Calculated properties

[rev-vdW-DF2] SiO2(101) (α-cristobalite, 4.9 single silanols/nm²), band of the Si-O stretch of OH bonded to Si (mixed with the motion of the slab's own bonds; one mode per cell) at the reacting site after the step O-H* + GaMe3 → O-GaMe2* + CH4, computational cell 1.6 nm² in area (remark: the product may have lower forms): mean length of the stretching bonds = 1.642 Å
[DFT (PBEsol)] otherwise H-terminated Si(001)-2×1, band of the Ge-H stretch of GeH2 bonded to two Si (the higher in wavenumber of 2 such; one mode per cell) at the reacting site before the step Cl* + H* → HCl(g) (with one atom from each of two neighbouring top atoms that aren't dimerised (GeH-Cl and GeH-H); each site atom also has an outer H), computational cell 2.4 nm² in area: mean length of the stretching bonds = 1.537 Å